Formula	System	Theory	Remark	net Ir growth per cycle at 200 °C [atoms/nm²]
non-plasma ALD of iridium on (111)-oriented iridium with H$_{2}$O$_{2}$ dosed after each (MeCp)Ir(CHD) pulse	doses: 10 Pa for 2 s then 100 Pa for 10 s, with 5 s purges, chd: 1,3-cyclohexadiene	a mean-field microkinetic model on r²SCAN+rVV10//rev-vdW-DF2 (worse than guessing on published processes)	this model missed its lab check; the model has no sink for the precursor's carbon, so any that stays limits growth; self-limited growth, with solid C favoured; not yet steady	0.62